Calculated properties

Formula & Symmetry & Method & Result \\
\hline
MnNiZn$_2$ & I4/mmm, #139 & r²SCAN & magnetic moment on the manganese atom 3.71 μB; magnetic moment on the nickel atom 0.38 μB; magnetic moment on the zinc atom -0.04 μB \\
Li2ScIrO6 & P21/c & r²SCAN & mean Bader effective charge Q$_B$ of Li 0.91 e; mean Bader effective charge Q$_B$ of Sc 2.11 e; mean Bader effective charge Q$_B$ of Ir 2.47 e; mean Bader effective charge Q$_B$ of O -1.07 e \\
Li2Ba2ThS5 & C2/m & r2SCAN+rVV10 & density of states effective mass for electrons 0.64 m_e; N$_C$ (300 K) 1.3e+19 cm^-3; spacing of the two lowest CBs 1.02 eV; effective hole mass 1.0 m_e; density-of-states mass m$_d$* for holes 2.0 m_e; effective valence band density of states (300 K) 6.9e+19 cm^-3 \\
AlBa$_2$SbTe$_5$ & Cmc2$_1$, #36 & r2SCAN+rVV10 & unsigned quadrupole coupling constant (QCC) of Sb 107 MHz; highest Sb NQR frequency 32.0 MHz \\